Computed values

| crystal | symmetry | case | method | remark | result |
|---|---|---|---|---|---|
| α-Al2O3 | R-3c | interstitial Al, net spin 1 μB at charge 0 and 0 μB at charge -1, in a metastable form at charge 0 | DD-r2SCAN + one-dimensional multiphonon theory with HSE06 coupling | from an extrapolated curve; such values missed their lab check badly, and real capture can be far faster | direct multiphonon capture cross-section at 300 K (electron capture at charge 0) 7.9e-15 cm² |
| β-gallium(III) oxide | - | complex of an O vacancy and a C-for-O substitution, O sites: CN = 4 to Ga, d$_{avg}$ = 2.01 Å, and CN = 3 to Ga, d$_{avg}$ = 1.87 Å, M = 1 μB (q = -1), 0 μB (q = -2), metastable at q = -1 | HSE06 + one-dimensional multiphonon theory | one charge is never the lowest (negative U); the carrier changes its orbital on the way; such values missed their lab check badly, and real capture can be far faster | direct multiphonon capture cross-section at 300 K (electron capture at charge -1) 4.8e-18 cm²; direct multiphonon capture cross-section at 150 K (electron capture at charge -1) 2.1e-18 cm²; direct multiphonon capture cross-section at 450 K (electron capture at charge -1) 6.3e-18 cm²; direct multiphonon capture coefficient at 300 K (electron capture at charge -1) 1.1e-10 cm³/s; activation energy of the capture cross-section near 300 K (electron capture at charge -1) 0.02 eV |
| cubic yttria | Ia$\bar{3}$, No. 206 | Sb-for-Y substitution, Y sublattice position coordinated by 6 O atoms, mean separation 2.28 Å, total spin magnetization 1 μB (charge state -3), 0 μB (charge state -4) | r2SCAN + one-dimensional multiphonon theory with HSE06 coupling | it has rearranged away from the named sites; one charge is never the lowest (negative U); the same atoms are lower as another defect; the repulsion is overstated; such values missed their lab check badly, and real capture can be far faster | direct multiphonon capture cross-section at 300 K (electron capture at charge -3) 8.4e-22 cm² |
| HfZrO4 | Pc | Ga on Hf's site next to a vacancy of O, on the O site with 2 Hf + 1 Zr neighbours at a mean 2.11 Å, net spin 1 μB at charge 0 and 0 μB at charge -1 | HISS + one-dimensional multiphonon theory with HSE06 coupling | one charge is never the lowest (negative U); one vibration describes it poorly; such values missed their lab check badly, and real capture can be far faster | direct multiphonon capture cross-section at 300 K (electron capture at charge 0) 1.2e-17 cm² |
| hexagonal gallium(III) nitride | - | complex of a S-for-N substitution and a F-for-N substitution, μ$_{tot}$(q = +3) = 0 μB, μ$_{tot}$(q = +2) = 1 μB, q = +3 in a metastable atomic configuration | DD-r2SCAN + one-dimensional multiphonon theory with HSE06 coupling | one charge is never the lowest (negative U); the pair isn't bound at some charges; one vibration describes it poorly; the repulsion is overstated; such values missed their lab check badly, and real capture can be far faster | direct multiphonon capture cross-section at 300 K (hole capture at charge +2) 1.8e-21 cm² |
| diamond cubic silicon | Fd$\bar{3}$m, No. 227 | complex of substitutional Ga and substitutional Ga, net spin moment: 0 μB for charge 0, 1 μB for charge -1 | DD-r2SCAN + one-dimensional multiphonon theory with HSE06 coupling | from an extrapolated curve; such values missed their lab check badly, and real capture can be far faster | direct multiphonon capture cross-section at 300 K (electron capture at charge 0) 6.6e-17 cm² |
| quartz (silicon dioxide) | P3$_2$21, No. 154 | complex of an O vacancy and a F-for-O substitution, μ$_{tot}$(q = 0) = 1 μB, μ$_{tot}$(q = -1) = 0 μB, q = -1 in a metastable atomic configuration | r2SCAN + one-dimensional multiphonon theory with HSE06 coupling | such values missed their lab check badly, and real capture can be far faster | direct multiphonon capture cross-section at 300 K (electron capture at charge 0) 3.2e-16 cm² |
| hexagonal boron nitride | - | Mg-for-B substitution, net spin moment: 2 μB for charge +1, 1 μB for charge 0 | HISS + one-dimensional multiphonon theory with HSE06 coupling | it has rearranged away from the named sites; such values missed their lab check badly, and real capture can be far faster | direct multiphonon capture cross-section at 300 K (hole capture at charge 0) 6.7e-16 cm² |
| 2H-aluminum nitride | - | complex of H in an interstitial position and a Mg-for-Al substitution, net spin moment: 1 μB for charge -1, 0 μB for charge -2 | r2SCAN + one-dimensional multiphonon theory with HSE06 coupling | one charge is never the lowest (negative U); the pair isn't bound at some charges; such values missed their lab check badly, and real capture can be far faster | direct multiphonon capture cross-section at 300 K (electron capture at charge -1) 2.6e-18 cm² |
| rock-salt magnesia | - | Hg-for-Mg substitution, net spin moment: 1 μB for charge +1, 0 μB for charge 0 | HSE06 + one-dimensional multiphonon theory | other routes probably dominate; such values missed their lab check badly, and real capture can be far faster | direct multiphonon capture cross-section at 300 K (hole capture at charge 0) 3e-18 cm²; direct multiphonon capture cross-section at 150 K (hole capture at charge 0) 4.5e-18 cm²; direct multiphonon capture cross-section at 450 K (hole capture at charge 0) 2.3e-18 cm²; direct multiphonon capture coefficient at 300 K (hole capture at charge 0) 2.4e-11 cm³/s; activation energy of the capture cross-section near 300 K (hole capture at charge 0) -0.02 eV |
| 4H-silicon carbide | P6$_3$mc, No. 186 | complex of a F-for-C substitution and antisite C on the Si sublattice, hk pair with h on the Si sublattice and k on the C sublattice, net magnetic moment 1 μB when the charge is 0 and 0 μB when it is -1 | HSE06 + one-dimensional multiphonon theory | such values missed their lab check badly, and real capture can be far faster | direct multiphonon capture cross-section at 300 K (electron capture at charge 0) 1.5e-14 cm²; direct multiphonon capture cross-section at 150 K (electron capture at charge 0) 2.2e-14 cm²; direct multiphonon capture cross-section at 450 K (electron capture at charge 0) 1.1e-14 cm²; direct multiphonon capture coefficient at 300 K (electron capture at charge 0) 2.9e-07 cm³/s; activation energy of the capture cross-section near 300 K (electron capture at charge 0) -0.02 eV |
| zinc-blende ZnS | F-43m | Ag on Zn's site, net spin 2 μB at charge +1 and 1 μB at charge 0 | HSE06 + one-dimensional multiphonon theory | from an extrapolated curve; such values missed their lab check badly, and real capture can be far faster | direct multiphonon capture cross-section at 300 K (hole capture at charge 0) 6.5e-15 cm²; direct multiphonon capture cross-section at 150 K (hole capture at charge 0) 6.2e-15 cm²; direct multiphonon capture cross-section at 450 K (hole capture at charge 0) 6.1e-15 cm²; direct multiphonon capture coefficient at 300 K (hole capture at charge 0) 7.4e-08 cm³/s; activation energy of the capture cross-section near 300 K (hole capture at charge 0) 0.00 eV |
| zinc-blende GaP | F-43m | vanadium (V, which isn't a vacancy) on Ga's site, net spin 2 μB at charge 0 and 3 μB at charge -1 | HISS + one-dimensional multiphonon theory with HSE06 coupling | from an extrapolated curve; other routes probably dominate; such values missed their lab check badly, and real capture can be far faster | direct multiphonon capture cross-section at 300 K (electron capture at charge 0) 4.4e-22 cm² |
| monoclinic HfO2 | P21/c | N on O's site next to Ta on Hf's site, on the O site with 4 Hf neighbours at a mean 2.20 Å, net spin 1 μB at charge -1 and 2 μB at charge -2 | DD-r2SCAN + one-dimensional multiphonon theory with HSE06 coupling | the pair isn't bound at some charges; such values missed their lab check badly, and real capture can be far faster | direct multiphonon capture cross-section at 300 K (electron capture at charge -1) 1.3e-17 cm² |
| rutile (titania) | - | Ga-for-Ti substitution, net spin moment: 1 μB for charge 0, 0 μB for charge -1 | DD-r2SCAN + one-dimensional multiphonon theory with HSE06 coupling | depends on the cell's size; the host also self-traps holes; from an extrapolated curve; other routes probably dominate; such values missed their lab check badly, and real capture can be far faster | direct multiphonon capture cross-section at 300 K (hole capture at charge -1) 8e-16 cm² |
| rhombohedral LAO | - | Ca-for-La substitution, net spin moment: 1 μB for charge 0, 0 μB for charge -1 | HSE06 + one-dimensional multiphonon theory | from an extrapolated curve; near or past the s-wave limit, so it only shows fast capture; such values missed their lab check badly, and real capture can be far faster | direct multiphonon capture cross-section at 300 K (hole capture at charge -1) 1.2e-14 cm²; direct multiphonon capture cross-section at 150 K (hole capture at charge -1) 9.4e-15 cm²; direct multiphonon capture cross-section at 450 K (hole capture at charge -1) 1.4e-14 cm²; direct multiphonon capture coefficient at 300 K (hole capture at charge -1) 8.6e-08 cm³/s; activation energy of the capture cross-section near 300 K (hole capture at charge -1) 0.01 eV |
| β-silicon nitride | P6$_3$/m, No. 176 | complex of H in an interstitial position and a N vacancy, 3-fold Si-coordinated N site, mean distance 1.73 Å, total magnetic moment 0 μB for q = 0 and 1 μB for q = -1, metastable configuration for q = -1 | HSE06 + one-dimensional multiphonon theory | one charge is never the lowest (negative U); from an extrapolated curve; such values missed their lab check badly, and real capture can be far faster | direct multiphonon capture cross-section at 300 K (electron capture at charge 0) 4.8e-16 cm²; direct multiphonon capture cross-section at 150 K (electron capture at charge 0) 6.6e-16 cm²; direct multiphonon capture cross-section at 450 K (electron capture at charge 0) 4e-16 cm²; direct multiphonon capture coefficient at 300 K (electron capture at charge 0) 6.7e-09 cm³/s; activation energy of the capture cross-section near 300 K (electron capture at charge 0) -0.01 eV |
| cubic zinc telluride | - | Sn-for-Zn substitution, net spin moment: 1 μB for charge +1, 0 μB for charge 0 | r2SCAN + one-dimensional multiphonon theory with HSE06 coupling | other routes probably dominate; such values missed their lab check badly, and real capture can be far faster | direct multiphonon capture cross-section at 300 K (electron capture at charge +1) 1.4e-21 cm²; direct multiphonon capture cross-section at 300 K (hole capture at charge 0) 1.1e-21 cm² |
| B3 aluminum arsenide | - | antisite Al on the As sublattice, net spin moment: 1 μB for charge -1, 0 μB for charge -2 | HSE06 + one-dimensional multiphonon theory | the carrier changes its orbital on the way; other routes probably dominate; depends on where the coupling is taken; such values missed their lab check badly, and real capture can be far faster | direct multiphonon capture cross-section at 300 K (electron capture at charge -1) 7.7e-22 cm²; direct multiphonon capture cross-section at 150 K (electron capture at charge -1) 1e-22 cm²; direct multiphonon capture cross-section at 450 K (electron capture at charge -1) 1.7e-21 cm²; direct multiphonon capture coefficient at 300 K (electron capture at charge -1) 1.5e-14 cm³/s; activation energy of the capture cross-section near 300 K (electron capture at charge -1) 0.06 eV |
| IGZO | P2/m, No. 10 | complex of a Li-for-Zn substitution and an Al-for-Ga substitution, cation-ordered structure, total magnetic moment 1 μB for q = 0 and 0 μB for q = -1 | DD-r2SCAN + one-dimensional multiphonon theory with HSE06 coupling | the pair isn't bound at some charges; from an extrapolated curve; near or past the s-wave limit, so it only shows fast capture; such values missed their lab check badly, and real capture can be far faster | direct multiphonon capture cross-section at 300 K (hole capture at charge -1) 4.3e-13 cm² |
| zinc-blende gallium(III) arsenide | F$\bar{4}$3m, No. 216 | complex of a Ga vacancy and a Te-for-As substitution, net spin moment: 2 μB for charge 0, 1 μB for charge -1 | HISS + one-dimensional multiphonon theory with HSE06 coupling | from an extrapolated curve; such values missed their lab check badly, and real capture can be far faster | direct multiphonon capture cross-section at 300 K (hole capture at charge -1) 1e-14 cm² |
| bixbyite In2O3 | Ia-3 | interstitial N, net spin 1 μB at charge +4 and 0 μB at charge +3, in a metastable form at charge +3 | r2SCAN + one-dimensional multiphonon theory with HSE06 coupling | the same atoms are lower as another defect; the carrier changes its orbital on the way; one charge would lose its carrier to a band; from an extrapolated curve; near or past the s-wave limit, so it only shows fast capture; such values missed their lab check badly, and real capture can be far faster | direct multiphonon capture cross-section at 300 K (electron capture at charge +4) 2.1e-13 cm² |
| wurtzite zinc(II) oxide | - | complex of an O vacancy and a Ga-for-Zn substitution, μ$_{tot}$(q = +3) = 0 μB, μ$_{tot}$(q = +2) = 1 μB, q = +2 in a metastable atomic configuration | DD-r2SCAN + one-dimensional multiphonon theory with HSE06 coupling | one charge is never the lowest (negative U); the pair isn't bound at some charges; from an extrapolated curve; near or past the s-wave limit, so it only shows fast capture; such values missed their lab check badly, and real capture can be far faster | direct multiphonon capture cross-section at 300 K (electron capture at charge +3) 2.8e-11 cm² |
| cubic boron arsenide | F$\bar{4}$3m, No. 216 | Cr-for-B substitution, net spin moment: 3 μB for charge 0, 4 μB for charge -1 | DD-r2SCAN + one-dimensional multiphonon theory with HSE06 coupling | from an extrapolated curve; other routes probably dominate; such values missed their lab check badly, and real capture can be far faster | direct multiphonon capture cross-section at 300 K (electron capture at charge 0) 6.5e-23 cm² |
| sinoite (disilicon dinitride oxide) | - | Sb-for-Si substitution, net spin moment: 1 μB for charge 0, 0 μB for charge -1 | HSE06 + one-dimensional multiphonon theory | such values missed their lab check badly, and real capture can be far faster | direct multiphonon capture cross-section at 300 K (electron capture at charge 0) 3.3e-22 cm²; direct multiphonon capture cross-section at 150 K (electron capture at charge 0) 5.1e-23 cm²; direct multiphonon capture cross-section at 450 K (electron capture at charge 0) 2.1e-21 cm²; direct multiphonon capture coefficient at 300 K (electron capture at charge 0) 5.6e-15 cm³/s; activation energy of the capture cross-section near 300 K (electron capture at charge 0) 0.10 eV |
| hexagonal lanthana | - | Sb-for-La substitution, μ$_{tot}$(q = -1) = 1 μB, μ$_{tot}$(q = -2) = 0 μB, q = -1 in a metastable atomic configuration | HISS + one-dimensional multiphonon theory with HSE06 coupling | one charge is never the lowest (negative U); depends on where the coupling is taken; such values missed their lab check badly, and real capture can be far faster | direct multiphonon capture cross-section at 300 K (electron capture at charge -1) 4.1e-18 cm² |
| zinc-blende cadmium telluride | F$\bar{4}$3m, No. 216 | As-for-Te substitution, net spin moment: 1 μB for charge 0, 0 μB for charge -1 | DD-r2SCAN + one-dimensional multiphonon theory with HSE06 coupling | one charge is never the lowest (negative U); from an extrapolated curve; near or past the s-wave limit, so it only shows fast capture; such values missed their lab check badly, and real capture can be far faster | direct multiphonon capture cross-section at 300 K (hole capture at charge -1) 6.6e-13 cm² |
| cubic diamond (carbon) | - | complex of H in an interstitial position and a C self-interstitial, net spin moment: 1 μB for charge 0, 0 μB for charge -1 | r2SCAN + one-dimensional multiphonon theory with HSE06 coupling | other routes probably dominate; such values missed their lab check badly, and real capture can be far faster | direct multiphonon capture cross-section at 300 K (electron capture at charge 0) 2.3e-20 cm² |